Simulation summary

[DFT (r2SCAN)] monoclinic Mg₂Cd₃Te₅ [#8]: lattice parameter along the a axis = 15.29 Å, cell parameter along the b axis = 4.617 Å, cell parameter along the c axis = 11.28 Å
[DFT-PBEsol] La4Pt3Ag [Pmm2], Zn substituting for Ag, 1 in 4: average DOS within approximately ±0.4 eV of the Fermi level = 0.790 states/eV per atom
[DFT (LDA)] orthorhombic NiCuSn₂ [#51], Li_{Ni} defect, 1 of 8 replaced (remark: doubtful: it includes the strain energy of another functional's geometry): substitutional energy = -0.14 eV
[DFT-PBEsol] tetragonal Ca₄ZnO₅ [#79]: enthalpy of formation = -2.67 eV/atom
[hybrid DFT (HSE06)] monoclinic CsRbH₂Br₂Cl₂ [#5]: ρ = 2.901 g/cm³, average nearest-neighbor distance ⟨dNN⟩ = 2.073 Å, lattice parameter along the a axis = 11.54 Å, cell parameter along the b axis = 7.702 Å, cell parameter along the c axis = 7.430 Å, β (conventional cell) = 128.6 deg
[hybrid DFT (HSE06)] tetragonal MgHgZn₂Te₄ [#121]: computed band-gap energy = 1.78 eV
[DFT (r2SCAN)] monoclinic Co₂Ag₂Cu(001) [#12], thickness t = 11.0 Å: γ_surf = 1.34 J/m²
[DFT (r2SCAN)] MoRu2Ni2 [I4mm], Pb substituting for Mo, 1 in 5: lattice parameter along the a axis = 2.670 Å, cell parameter along the c axis = 18.30 Å, average distance from the impurity site to the 12 nearest atoms = 2.792 Å, change in average atomic volume = 2.355 %
[hybrid DFT (HSE06)] monoclinic SrGaTaO₅(010) [#15], thickness t = 9.2 Å: average nearest-neighbor distance ⟨dNN⟩ = 1.876 Å, film thickness (nucleus to nucleus) = 8.340 Å, closest atom–atom distance = 1.671 Å
[DFT-PBEsol] tetragonal ScTiSi [#129]: enthalpy of formation = -0.74 eV/atom
[BLYP] rhombohedral Y₄Pd₂Ag(101̄1) [#166], thickness t = 8.4 Å: average DOS within approximately ±0.2 eV of the Fermi level = 0.969 states/eV per atom
[HISS] tetragonal YbCu₂Si₂(100) [#139], thickness t = 7.8 Å: average DOS within approximately ±0.2 eV of the Fermi level = 0.271 states/eV per atom
[OFR2] trigonal HfZr₃P₄ [#156]: average DOS within approximately ±0.4 eV of the Fermi level = 0.309 states/eV per atom
[hybrid DFT (HSE06)] cubic Ti₃Zn₂O(001) [#213], thickness t = 8.4 Å: work function Φ = 3.67 eV
[hybrid DFT (HSE06)] orthorhombic AgBC₄P₂N₂ [#35]: computed band-gap energy = 4.44 eV
[DFT-PBEsol] tetragonal Sc₂TiRh₃(101) [#123], thickness t = 11.9 Å: average DOS within approximately ±0.2 eV of the Fermi level = 0.778 states/eV per atom